Within r2SCAN-D4//ωB97X-D3(BJ), gaseous HfCl3(NH2) (name: amidotrichlorohafnium) (remark: not checked against measurements) is found to have a vertical ionisation energy (VIE) of 9.99 eV, an IP_ad of 9.64 eV, a vertical electron affinity (VEA) of 0.17 eV, an adiabatic EA of 0.65 eV and a VDE (anion) of 2.18 eV.
Within DFT-PBEsol, the band of the Hf-Cl stretch of Cl bonded to Hf (2 modes per cell) at the reacting site after the step O-H* + HfCl4 → O-HfCl3* + HCl on hydroxylated (001)-oriented monoclinic HfO2 surface with 7.6 × 10¹⁴ bridging OH/cm² (cell area 1.1 nm²) (remark: the product may have lower forms) is found to have an average length of the bonds undergoing the stretching vibration of 2.387 Å.
Within transition-state theory on r2SCAN+rVV10, the reaction Hf(NMe2)4 → C8H23HfN4* + H* (by C-H scission; Hf(NMe2)4 = tetrakis(dimethylamido)hafnium) at a full inhibitor layer of isopropanol (bound by iPrOH → C3H7O* + ½ H2; 4.0 per nm²) on bare W(110) (1.48 nm² cell, gas at 10 Pa) (remark: not checked against measurements; assumes that the H is carried off; other bonds change too; with estimated vibrations) is found to have a log10 of the net turnover frequency in s⁻¹ at 150 °C, neglecting competing reactions of -13.5, a log10 of the net turnover frequency in s⁻¹ at 250 °C, neglecting competing reactions of -12.2 and a log10 of the net turnover frequency in s⁻¹ at 350 °C, neglecting competing reactions of -11.3.
scission of surface-bound CH2C(C)O into surface-bound CH2 and CCO on Ru(0001) was studied in RPBE//rev-vdW-DF2 (remark: not checked against measurements), where its reaction energy E_rxn, non-interacting separate adsorbates equals -0.49 eV.
Within transition-state theory on ωB97M-V//PBE0-D3(BJ), the gas-phase reaction GaMe2(iBu) → GaHMe2 + Me2C=CH2 (remark: not checked against measurements) is found to have a log10(k∞/s⁻¹) at 200 °C of -2.3, a log10(k∞/s⁻¹) at 300 °C of 0.3 and a log10(k∞/s⁻¹) at 400 °C of 2.2.
Si_Be in wurtzite beryllia in P63mc, No. 186 (using elemental reference phases for the atomic chemical potentials) was studied in hybrid DFT (HSE06) (remark: not checked against measurements), where its defect formation energy with EF halfway between the VBM and CBM equals 4.36 eV, its stable charge state q at midgap EF equals 2 e, its ΔEf(q = +2) with the Fermi energy at the VBM equals -5.21 eV, its ΔEf(q = 0) with the Fermi energy at the VBM equals 7.50 eV and its ΔEf(q = -2) with the Fermi energy at the VBM equals 23.00 eV.
Within LAK on r2SCAN geometries, an O atom (bonded to 3 In; 2.63 Å from the defect) at interstitial H (charge -1; as H on metal; nearest metals In at 1.8 Å, In at 2.1 Å, In at 2.8 Å, In at 2.8 Å and In at 2.8 Å) in a-In–Ga–Zn–O with cation ratio In:Ga:Zn = 10:1:1 (remark: such values missed their lab check; a learned potential made the glass; usually not the lowest form at this charge; the sign means little, as η is near 1) is found to have a ¹⁷O quadrupolar coupling constant C_Q of -4.28 MHz.
CH3N(CH2)CHCHN(CH2)CH3 on Ni-terminated δ-Ni2Si(100), axes b < a < c was studied in rev-vdW-DF2, where its net atoms-in-molecules (AIM) charge of the adsorbate equals -0.03 e, its ΔΦ (after minus before adsorption) at one adsorbate per 1.05 nm² equals -1.19 eV and its highest adsorbate normal-mode frequency (harmonic approximation) equals 3088 cm⁻¹.
Within rev-vdW-DF2, Mo(NH2)(CO)5* on the Mo/N-terminated β-Mo2N(001) surface is found to have an intra-adsorbate Mo–N bond length of 2.39 Å.
the gas-phase reaction Sn(NEtMe)2 → Sn(NHMe)(NEtMe) + C2H4 was studied in CCSD(T)//PBE0-D3(BJ) (remark: not checked against measurements), where its one-step enthalpic barrier at 298 K equals 261.5 kJ/mol.
InAs (F-43m) with Ge replacing 3.12% of the In atoms (5.6×10²⁰ cm⁻³) (periodic dopant array, charge state q = 0, cell fixed to the undoped r2SCAN+rVV10 lattice, no SOC) was studied in LAK on r2SCAN geometries (remark: not checked against measurements), where its ΔEV on doping (host-core aligned) equals -0.034 eV, its Bloch spectral weight of the VB edge equals 99 %, its proportion of the VBM wavefunction residing on Ge equals 0.3 %, its CBM energy of the doped crystal relative to the pristine CBM, after alignment at the host cores equals -0.191 eV, its unfolded weight at the conduction band edge Ec equals 87 % and its CBM weight on Ge equals 5.0 %.
Within HSE06 on r2SCAN geometries, a Ga atom (neighbours O at 1.85, 1.86, 1.88 and 1.90 Å; nearest metal Ga at 2.77 Å; 3.15 Å from the defect) at an O vacancy (charge +2; the missing O was bonded to 3 Ga; nearest metals Ga at 2.1 Å, Ga at 2.6 Å, Ga at 2.7 Å, Ga at 3.1 Å and Ga at 3.4 Å) in amorphous In-Ga-O with In:Ga = 1:5 (remark: such values missed their lab check; a learned potential made the glass; includes a lasting rearrangement of the glass; the sign means little, as η is near 1) is found to have a ⁷¹Ga quadrupolar coupling constant C_Q of 11.0 MHz and a η (EFG) of 0.91.
Within scalar-relativistic MP2, the Ge–Y pair (neutral atoms, isolated) (lowest electronic state found, relative to the separated-atom limit) (remark: not checked against measurements) is found to have an interaction energy ΔE_int at 0.4 Å of 3759.8 eV, an interaction energy ΔE_int at 0.45 Å of 2681.0 eV, an interaction energy ΔE_int at 0.5 Å of 1977.8 eV, an interaction energy ΔE_int at 0.6 Å of 1088.6 eV, an interaction energy ΔE_int at 0.7 Å of 605.9 eV and an interaction energy ΔE_int at 0.8 Å of 361.8 eV.
Within DFT (r2SCAN), an O atom (bonded to 3 In and 1 Zn; 2.61 Å from the defect) at an O vacancy holding two H (charge 0; as two H on metals; the missing O was bonded to 3 In and 1 Zn; nearest metals Zn at 1.9 Å, In at 2.1 Å, In at 2.2 Å, In at 2.7 Å and Zn at 3.2 Å) in amorphous In-Zn-O with In:Zn = 1:1 (remark: not checked against measurements; a learned potential made the glass; with the core hole its sign may differ) is found to have an initial-state O 1s binding energy relative to the average for oxygen in the defect-free film of 0.16 eV and an initial-state O 1s core-level binding energy shift relative to the same atom in the defect-free structure of 0.23 eV.
Within r2SCAN ΔSCF, a Ga atom (neighbours O at 1.86, 1.89, 1.93, 1.94 and 2.30 Å; nearest metal Ga at 3.05 Å) in amorphous In-Ga oxide (In:Ga = 2:1) (defect-free, quenched sample 1) (remark: not checked against measurements; a learned potential made the glass) is found to have a Ga 2p core-level binding energy shift relative to the Ga average in the defect-free film of -0.14 eV.
Within RPBE on rescaled rev-vdW-DF2 geometries, Ti in place of one Mo atom 2.1 Å below the Mo(110) surface (remark: the same calculation in rev-vdW-DF2 missed its lab check on pure metals) is found to have a formation energy of substitutional Ti on the Mo site (referenced to the elemental solids) of -0.85 eV and an energy of segregation from the corresponding site 4.4 Å deep to this site (negative if favorable) of 0.00 eV.
Zn_i in α-silicon nitride in P31c, No. 159 was studied in DD-RSH-CAM, where its d_min(Zn–N), q = +2 equals 2.15 Å, its d_min(Zn–N), q = +1 equals 2.15 Å and its d_min(Zn–N), q = 0 equals 2.42 Å.
SiF4 on dehydrated amorphous SiO2 with strained, exposed Si and 1.4 free OH/nm² (intact molecule, surface coverage 0.69 nm^-2) was studied in HSE06-D3//r2SCAN+rVV10 (remark: the same calculation in r2SCAN+rVV10 missed its lab check; one small patch, and a learned potential made the glass; the surface is metastable, as it has a lower form; at best metastable, as a reacted form is lower in r2SCAN+rVV10), where its ΔE_ads (negative means binding) equals -0.46 eV.
Within DFT (r2SCAN), a single Al impurity in carbon-doped silicon oxide (SiCOH) with 25% CH2 bridging (q = +3, ensemble mean over amorphous models, lowest-energy site in each) (remark: this method missed its lab check; the glass is a bond-switching model) is found to have a shortest Al–X distance (X = any atom) of 1.81 Å.
an O vacancy with added N near the interface of SiO2 on Si3N4 (0.2 Å into the amorphous Si3N4 from interface 1) was studied in hybrid DFT (HSE06) (remark: one site in one model), where its spin-only total magnetic moment of the supercell, charge state 0 equals 1 Bohr magnetons, its N–Si bond length, the shortest bond of the N atom, in charge state 0 equals 1.695 Å, its IAO partial charge on N (charge state 0) equals -0.81 e and its largest Hirshfeld-projected spin on any one atom, an N atom, charge state 0 equals 0.70 Bohr magnetons.
The reaction [C4H9S]* + HfCl4 → Cl* + [C4H9S]HfCl3 at a full inhibitor layer of butanethiol (bound by BuSH + OH* → C4H9S* + H2O; 4.1 per nm²), less one molecule per cell, on amorphous MoO3 with 4.1 OH/nm² (model of the native oxide on Mo) (A = 1.46 nm², P = 10 Pa) was studied in transition-state theory on r2SCAN+rVV10 (remark: not checked against measurements; no saddle was found; one patch of a glass that a learned potential made; the products lie above the transition state; with estimated vibrations), where its log10 of the net turnover frequency in s⁻¹ at 150 °C, neglecting competing reactions equals -4.2, its log10 of the net turnover frequency in s⁻¹ at 250 °C, neglecting competing reactions equals -0.4 and its log10 of the net turnover frequency in s⁻¹ at 350 °C, neglecting competing reactions equals 0.8.
Within ωB97M-V//ωB97X-D3(BJ), gaseous GaCl2(NEt2) (name: dichloro(diethylamido)gallium) is found to have a vertical ionisation energy (VIE) of 8.59 eV.
Si on Zr's site next to interstitial O in monoclinic ZrO2 in P21/c (charge 0) was studied in DFT (r2SCAN), where its QTAIM charge of a single O atom 2.9 Å away from the defect centre equals -1.32 e, its QTAIM charge of a single O atom 3.2 Å away from the defect centre equals -1.30 e, its average Bader charge of 2 Zr atoms 3.2 Å from the defect center equals 2.66 e, its Bader charge of one O atom 3.4 Å from the defect center (lower value of the 2 types at that distance) equals -1.36 e, its q_Bader(O) for one atom 3.4 Å from the defect center (higher of 2 distinct values at this distance) equals -1.29 e and its QTAIM charge of a single Zr atom 3.6 Å away from the defect centre equals 2.65 e.
Within PBEsol on HSE06 geometries, V_Si-V_C in beta-silicon carbide (3C polytype, charge +1, spin 3/2, about C3v symmetry, nucleus: Si with 4 C at 1.84 to 1.89 Å, 1.84 Å from the atom with the most spin, mean of 6 alike) (remark: a state with opposed spins is lower; not HSE06's ground state; the isotropic part lacks core polarization) is found to have an A_iso(²⁹Si) of 8.19 MHz and an axial component b of the ²⁹Si hyperfine tensor (A∥ = a + 2b) of 0.13 MHz.
Within r2SCAN+rVV10//rev-vdW-DF2, the reaction Ir(acac)(CO)2* → Ir(CO)2* + acac* on Ir(111) (acac: acetylacetonate) (remark: the same calculation in rev-vdW-DF2 missed its lab check; a much lower path may exist; DFT didn't follow the whole path) is found to have an Ea from the adsorbed reactant of 1.17 eV and an apparent activation energy relative to the gas-phase reactant of -2.40 eV.
Within RPBE//r2SCAN+rVV10, the reaction AsH2C(CH3)3(g) → AsHC(CH3)3* + H* (dissociative adsorption) at two neighbouring rebonded atoms at a step's foot (bare Si and bare Si) on clean Si(001)-(2×1) with rebonded SB steps (4.73 nm² surface cell) (remark: r2SCAN+rVV10 missed its lab check on barriers; a structure isn't fully relaxed; its electronic state is in doubt; the steps were kept buckled, though a level form with spins is lower in some methods) is found to have a reverse activation energy of 1.16 eV.
t-phase Hf0.5Zr0.5O2 (space group P42/nmc) with 6.25 cation% La and 6.25 cation% Ta (zero external stress, random alloy modelled by one Hf14Zr14La2Ta2O64 SQS) was studied in hybrid DFT (HSE06) (remark: not checked against measurements), where its calculated band gap Eg (counting any defect levels) equals 5.5 eV.
Within rev-vdW-DF2, SiH3SiH2SiH2(ads) → SiH2SiH2(ads) + SiH3(ads) on C49-TiSi2(021) (Si termination, a < c < b) (remark: not checked against measurements) is found to have a reaction energy E_rxn, non-interacting separate adsorbates of -1.41 eV.
S_C in cubic carbon (C) in Fd-3m, No. 227 (uncharged defects at 1E20/cm3, 300 K, relaxation-time approx.) was studied in r2SCAN + T-matrix and Boltzmann transport (remark: this method missed its lab check), where its upper cutoff frequency for 50% of the cumulative phonon thermal conductivity equals 4.7 THz and its phonon mean free path (MFP) at which cumulative κ reaches 50% of the total equals 1500 nm.
Within B3LYP-D4/C-PCM with no outer waters, aqueous C2H5O7P2³⁻ (singlet, closed by a hydrogen bond from an acidic OH to another of its oxygens, protonated at alcohol O and phosphoryl O; ligand, in any protonation state: 1-hydroxyethane-1,1-diphosphonate) is found to have a d(O–H) of the most positively charged hydrogen of 0.977 Å and a vibrational ZPE of 246.6 kJ/mol.
V_O at a (100) 180° domain wall in tetragonal PbTiO3 (pseudomorphic to SrTiO3, q = +2, defect coordinates (0.5, 0.5, 0) referred to the non-polar parent structure, defect coverage of one per 65 Å² of wall, planar wall displacement) was studied in r2SCAN+rVV10 (remark: not checked against measurements; the defect partly reverses its neighbours; uncorrected for its images' field, which can attract the wall), where its Eb (wall step through the defect, easier direction) equals 0.194 eV, its domain-wall step barrier through the defect, harder direction equals 0.194 eV, its ΔE_barrier for the DW to pass the defect, overall, easier direction equals 0.563 eV and its overall DW propagation barrier across the defect site (harder direction) equals 0.565 eV.
(di-sec-butylamino)silane adsorbed on hydroxylated α-Al2O3(0001), with 15.3 bridging OH per nm² (intact molecule, surface coverage 0.73 nm^-2) was studied in HSE06-D3//r2SCAN+rVV10 (remark: not checked against measurements), where its ΔE_ads (negative means binding) equals -0.90 eV.